Computed values

When a substitutional fluorine impurity at the oxygen site paired with a substitutional nitrogen impurity at the oxygen site (FO–NO) in monoclinic zirconia (defect charge -1, S = 1/2, O positions (4 × Zr, d_avg = 2.21 Å) and (3 × Zr, d_avg = 2.09 Å), ~C1 point symmetry) is calculated with PBEsol on HSE06 geometries, the integrated spin density summed over all F sites is 0.01 electrons, the integrated spin density summed over all N sites is 0.00 electrons, the integrated spin density summed over all O sites is 0.31 electrons and the integrated spin density summed over all Zr sites is 0.68 electrons.